We ran LDA on tetragonal Ba2O6PbTi (P4/mmm, no. 123) and found that its computed band gap E_g is 0.45 eV. When Nb2AlC MAX phase (P63/mmc) is calculated with optPBE-vdW, the computed band gap E_g is 0.00 eV. In experiments on Nb2AlC (P63/mmc), the band gap is 0 eV (MAX phase, a metal, no gap). When Ir5NiSi6 (C2/m) is calculated with BEEF-vdW, the computed band gap E_g is 0.00 eV. We ran HSE06 on Sr2LaTaO6 (C2/m) (-3% biaxial strain in the (001) plane, other dimensions held) and found that its computed band gap E_g is 5.14 eV. We ran B1WC on monoclinic ordered In0.6Ga0.4P0.2As0.8 (Cm, no. 8) and found that its computed band gap E_g is 0.72 eV. We ran PBEsol on orthorhombic BaCuZn2 (Cmcm, no. 63) (biaxially strained by +3% in the (100) plane) and found that its computed band gap E_g is 0.00 eV. When Pb5GeSe3S3 (P4/mmm) (on the lattice of Pb5SnSe3S3) is calculated with WC (remark: doubtful: the gap is so narrow that the bands may be crossed or inverted), the computed band gap E_g is 0.14 eV. We ran HISS on rhombohedral BaNbSb2 (R-3m, no. 166) and found that its computed band gap E_g is 0.00 eV. When Zr2NbSb (P4/mmm) is calculated with HSE06, the computed band gap E_g is 0.00 eV. When rhombohedral Al3As4In4Sb3 (R3m, no. 160) is calculated with HSE06, the computed band gap E_g is 0.21 eV. When trigonal Al2B2NP3 (P3m1, no. 156) ([11-20] axis strained uniaxially by -0.5%) is calculated with r2SCAN+D3(BJ), the computed band gap E_g is 0.00 eV. When tetragonal Mn2P2Ta (I4/mmm, no. 139) is calculated with BLYP, the computed band gap E_g is 0.00 eV. We ran SOGGA on orthorhombic Fe2NiPd3Pt2 (Amm2, no. 38) ([010] axis strained uniaxially by -4.5%) and found that its computed band gap E_g is 0.00 eV. When Ca2AlCrF10 (P-1) (at 6 GPa) is calculated with SCAN0, the computed band gap E_g is 7.50 eV. When tetragonal gadolinium ditelluride (P4/nmm, no. 129) ([001] axis strained uniaxially by +1%) is calculated with HSE06, the computed band gap E_g is 0.00 eV. When BaSr2MgTe4 (Cmmm) (P2/m order with 62% unlike pairs) is calculated with LDA, the computed band gap E_g is 1.64 eV.